tetragonal TiMo5 (space group P4/mmm), uniaxial strain ∥ [100]: +1% by DFT-PBE => mean atomic volume 15.9 Å³ per atom
tetragonal GeSn3O4 (space group P4/mmm) by DFT-PBE => calculated Eg 0.00 eV